| formula | system | functional | remark | result |
|---|---|---|---|---|
| amorphous In-Ga-Zn oxide (In:Ga:Zn = 1:3:2) | 36 Ga atoms, defect-free, quenched sample 5 | DFT (r2SCAN) | not checked against measurements; a learned potential made the glass | average initial-state Ga 1s binding energy shift of the 28 atoms coordinated by 4 O, relative to the average over all Ga atoms 0.03 eV; average initial-state Ga 1s binding energy shift of the 7 atoms coordinated by 5 O, relative to the average over all Ga atoms -0.11 eV |
| InGaZnO₄ in the amorphous phase | 24 Ga atoms, quenched sample no. 7, free of defects | DFT (r2SCAN) | not checked against measurements; a learned potential made the glass | average initial-state Ga 1s binding energy shift of the 15 atoms coordinated by 4 O, relative to the average over all Ga atoms -0.02 eV; average initial-state Ga 1s binding energy shift of the 8 atoms coordinated by 5 O, relative to the average over all Ga atoms 0.04 eV |
| In-Ga-Zn oxide (amorphous, 1:3:6 metal atomic ratio) | 21 Ga atoms, quenched sample no. 1, free of defects | DFT (r2SCAN) | not checked against measurements; a learned potential made the glass | average initial-state Ga 1s binding energy shift of the 18 atoms coordinated by 4 O, relative to the average over all Ga atoms -0.01 eV; average initial-state Ga 1s binding energy shift of the 3 atoms coordinated by 5 O, relative to the average over all Ga atoms 0.08 eV |
| In-Ga-Zn oxide (amorphous, 4:2:3 metal atomic ratio) | 16 Ga atoms, quenched sample no. 6, free of defects | DFT (r2SCAN) | not checked against measurements; a learned potential made the glass | average initial-state Ga 1s binding energy shift of the 10 atoms coordinated by 4 O, relative to the average over all Ga atoms 0.04 eV; average initial-state Ga 1s binding energy shift of the 6 atoms coordinated by 5 O, relative to the average over all Ga atoms -0.07 eV |